PtAs (P-3m1, #164) | N12 | density of states within about 0.4 eV of the Fermi energy 0.409 states/eV per atom
Zr2TiPdNi3P4 (Pm, #6) | SevenNet-l3i5 (machine-learned potential) | B0 147 GPa
LaIr2GaGe (P4/nmm, #129), (100) face, d_slab = 10.5 Å | DFT-r2SCAN | mean nearest-neighbour distance 2.603 angstrom | film thickness (nucleus to nucleus) 8.853 angstrom | minimum interatomic distance 2.424 angstrom
Co3Pt5 (Cmmm, #65), neutral platinum vacancy defect (site 2 of 3), 32-site supercell, μ_Co at the Co-rich limit | r2SCAN+rVV10 (remark: doubtful: it includes the strain energy of another functional's geometry) | formation enthalpy 2.0 eV
W2Mo2Co (Cm, #8) | PET-OMat-S (machine-learned potential) | Voigt–Reuss–Hill shear modulus 84.73 GPa | modulus of elasticity (Hill average) 227.1 GPa | VRH Poisson's ratio 0.340 | polycrystalline longitudinal sound velocity 5.071 km/s | polycrystalline transverse sound velocity 2.495 km/s | Debye temperature derived from elastic moduli 337.5 K
Sr2Cu3O5 (Immm, #71) | DFT (LDA) | mean atomic volume 12 A^3/atom
Au2Al (Cmc21, #36) | BEEF-vdW (remark: doubtful: it includes the strain energy of another functional's geometry) | ΔEf -0.2 eV per atom; vs lab value: Au2Al (phase not stated): formation enthalpy = -25 kcal/mol (298 K)
In2Al3P3S3 (Pmm2, #25) | DFT-PBEsol | direction-averaged hole mass mh (harmonic mean) 0.947 m0 | Voigt–Reuss–Hill shear modulus 23.44 GPa | modulus of elasticity (Hill average) 60.29 GPa | highest phonon frequency at q = 0 for the cell used in the calculation 447.3 cm⁻¹ | VRH Poisson's ratio 0.286 | polycrystalline longitudinal sound velocity 4.876 km/s
PbSnSSe (R3m), (11-20) surface, 8.4 Å film | DFT-HSE06 | mean nearest-neighbour distance 2.715 angstrom | film thickness (nucleus to nucleus) 6.698 angstrom | minimum interatomic distance 2.618 angstrom
InAl2P3 (P3m1, #156), zinc substituting for aluminum (site 4 of 4), 1 of 16 replaced | r2SCANh (remark: doubtful) | total spin magnetic moment of the cell 0.000 Bohr magnetons | max. atomic spin moment ms 0.000 Bohr magnetons
Pb4Se3Te (Imm2, #44), (100) face, d_slab = 12.4 Å | DFT-HSE06 (remark: doubtful: it includes the strain energy of another functional's geometry) | surface energy 0.1 J/m²
La2AgGa2 (C2/m, #12), neutral lanthanum antisite on the silver site, 30-atom supercell | DFT-PBEsol | density of states within about 0.4 eV of the Fermi energy 0.836 states/eV per atom
Ni3Au4 (I4/mmm, #139), palladium substituting for gold (13-fold site), 1 of 20 replaced | DFT-r2SCAN | lattice constant a 2.838 angstrom | c lattice constant 25.23 angstrom | doped-site bond distance d_avg, averaged over the 13 nearest neighbours 2.815 angstrom | atomic volume change ΔΩ/Ω0 -0.241 %
Ga3PAs2 (C2, #5), (100) face, d_slab = 17.8 Å | DFT-PBEsol | surface energy 0.8 J/m²
Al3InO4 (Amm2, #38) | MACE-MPA-0+D3(BJ) (machine-learned potential) | highest phonon frequency at q = 0 for the cell used in the calculation 675.9 cm⁻¹
ZrTi2Se6 (C2/m, #12), two-dimensional crystal, 2-layer | DFT (LDA) | vacuum work function 5.6 eV